| Formula | Symmetry | Method | Remark | Result |
|---|---|---|---|---|
| In2LaMgZn | No. 119 | r2SCAN | - | a 4.530 Å; lattice constant c 12.07 Å |
| BaCaSn2Zn2 | No. 44 | r2SCAN | doubtful: it includes the strain energy of another functional's geometry | formation energy per atom -0.55 eV/atom |